{"compound": "HfZrTa2Se8", "space_group": "C2/m", "method": "DFT (r2SCAN)", "remark": "doubtful: it includes the strain energy of another functional's geometry", "energy of mixing from HfTaSe4 and ZrTaSe4 in the P-3m1 structure [meV/atom]": 0.166}